At the r²SCAN with HSE06 band edges level, zinc incorporated on the indium sublattice (ZnIn) in orthorhombic InMg₂SbN₄ in Pmn2₁, No. 31 (chemical potential limit: equilibrium with host decomposition phases) shows a formation energy E_f of the defect with charge +2 for a Fermi level at the top of the valence band of 1.44 eV, a formation energy E_f of the defect with charge +1 for a Fermi level at the top of the valence band of 2.08 eV, a formation energy E_f of the defect with charge 0 for a Fermi level at the top of the valence band of 1.83 eV and a formation energy E_f of the defect with charge -1 for a Fermi level at the top of the valence band of 2.62 eV. At the r²SCAN+rVV10 with HSE06 band edges level, gallium incorporated on the germanium sublattice (GaGe) in monoclinic RbCs₂Ge₂Br₇ in C2/m, No. 12 (chemical potential limit: equilibrium with host decomposition phases) shows a formation energy E_f of the defect with charge +1 for a Fermi level at the top of the valence band of 0.59 eV, a formation energy E_f of the defect with charge 0 for a Fermi level at the top of the valence band of 0.80 eV and a formation energy E_f of the defect with charge -1 for a Fermi level at the top of the valence band of 1.69 eV. According to r²SCAN+rVV10 with HSE06 band edges, a tellurium antisite on the zinc site (TeZn) in tetragonal ZnMgTe₂ in P-4m2, No. 115 (in the growth environment that most promotes this defect) (remark: further charges may be stable) has a formation energy E_f of the defect with charge +2 for a Fermi level at the top of the valence band of 0.72 eV, a formation energy E_f of the defect with charge +1 for a Fermi level at the top of the valence band of 0.96 eV, a formation energy E_f of the defect with charge 0 for a Fermi level at the top of the valence band of 1.62 eV, a formation energy E_f of the defect with charge -1 for a Fermi level at the top of the valence band of 3.18 eV and a formation energy E_f of the defect with charge -2 for a Fermi level at the top of the valence band of 4.73 eV. According to r²SCAN+rVV10 with HSE06 band edges, terbium incorporated on the lanthanum sublattice (TbLa) in rhombohedral KLaS₂ (potassium lanthanum sulfide) in R-3m, No. 166 (in the growth environment that most promotes this defect) has a formation energy E_f of the defect with charge +2 for a Fermi level at the top of the valence band of -0.22 eV, a formation energy E_f of the defect with charge +1 for a Fermi level at the top of the valence band of -0.20 eV and a formation energy E_f of the defect with charge 0 for a Fermi level at the top of the valence band of 0.14 eV. According to r²SCAN with HSE06 band edges, Tb on Ti's site in TiSiO4 in F-43m (in the growth that favours it most) (remark: further charges may be stable) has a formation energy E_f of the defect with charge 0 for a Fermi level at the top of the valence band of 2.50 eV and a formation energy E_f of the defect with charge -1 for a Fermi level at the top of the valence band of 4.63 eV. At the r²SCAN with HSE06 band edges level, the oxygen self-interstitial (Oᵢ) in post-perovskite magnesium metagermanate in Cmcm, No. 63 (in the growth environment that most promotes this defect) shows a formation energy E_f of the defect with charge +2 for a Fermi level at the top of the valence band of 2.22 eV, a formation energy E_f of the defect with charge +1 for a Fermi level at the top of the valence band of 1.86 eV, a formation energy E_f of the defect with charge 0 for a Fermi level at the top of the valence band of 3.32 eV, a formation energy E_f of the defect with charge -1 for a Fermi level at the top of the valence band of 7.88 eV and a formation energy E_f of the defect with charge -2 for a Fermi level at the top of the valence band of 11.91 eV. According to r²SCAN with HSE06 band edges, a germanium vacancy (VGe) in triclinic LiGeSe₂ in P-1, No. 2 (Wyckoff 2i, x = 0.07, y = 0.62, z = 0.95, growth conditions giving the defect its lowest formation energy) (remark: further charges may be stable) has a formation energy E_f of the defect with charge +2 for a Fermi level at the top of the valence band of 0.35 eV, a formation energy E_f of the defect with charge +1 for a Fermi level at the top of the valence band of 0.71 eV, a formation energy E_f of the defect with charge 0 for a Fermi level at the top of the valence band of 1.29 eV, a formation energy E_f of the defect with charge -1 for a Fermi level at the top of the valence band of 2.88 eV and a formation energy E_f of the defect with charge -2 for a Fermi level at the top of the valence band of 3.78 eV. At the r²SCAN with HSE06 band edges level, cobalt incorporated on the bismuth sublattice (CoBi) in trigonal Bi₂BaO₆ in P-31m, No. 162 (chemical potential limit: equilibrium with host decomposition phases) (remark: further charges may be stable) shows a formation energy E_f of the defect with charge +1 for a Fermi level at the top of the valence band of 0.26 eV, a formation energy E_f of the defect with charge 0 for a Fermi level at the top of the valence band of 1.42 eV, a formation energy E_f of the defect with charge -1 for a Fermi level at the top of the valence band of 3.56 eV and a formation energy E_f of the defect with charge -2 for a Fermi level at the top of the valence band of 6.84 eV. At the r²SCAN with HSE06 band edges level, N vacancy in Zn2AlO2N in Cmc21 (in equilibrium with the phases into which the crystal would decompose) (remark: further charges may be stable) shows a formation energy E_f of the defect with charge +3 for a Fermi level at the top of the valence band of -1.24 eV, a formation energy E_f of the defect with charge +2 for a Fermi level at the top of the valence band of -0.13 eV and a formation energy E_f of the defect with charge +1 for a Fermi level at the top of the valence band of 0.73 eV. At the r²SCAN with HSE06 band edges level, O vacancy in ScVO2(SeO3)2 in P21/c (site 4e at 0.5 0.57 0.97, in the growth that favours it most) shows a formation energy E_f of the defect with charge +2 for a Fermi level at the top of the valence band of -1.31 eV, a formation energy E_f of the defect with charge +1 for a Fermi level at the top of the valence band of 0.21 eV, a formation energy E_f of the defect with charge 0 for a Fermi level at the top of the valence band of 2.54 eV, a formation energy E_f of the defect with charge -1 for a Fermi level at the top of the valence band of 5.20 eV and a formation energy E_f of the defect with charge -2 for a Fermi level at the top of the valence band of 8.75 eV. At the r²SCAN with HSE06 band edges level, interstitial lithium (Liᵢ) in diamond-cubic germanium in Fd-3m, No. 227 (in the growth environment that most promotes this defect) shows a formation energy E_f of the defect with charge +1 for a Fermi level at the top of the valence band of 0.29 eV and a formation energy E_f of the defect with charge 0 for a Fermi level at the top of the valence band of 1.06 eV. At the r²SCAN with HSE06 band edges level, nitrogen incorporated on the sulfur sublattice (NS) in rhombohedral Ga₄CdAs₄S in R3m, No. 160 (in the growth environment that most promotes this defect) shows a formation energy E_f of the defect with charge 0 for a Fermi level at the top of the valence band of 2.00 eV and a formation energy E_f of the defect with charge -1 for a Fermi level at the top of the valence band of 2.04 eV.